Computed values

PbHfPBr, two-dimensional structure | r2SCAN meta-GGA (remark: doubtful: it includes the strain energy of another functional's geometry) | formation energy -0.75 eV/atom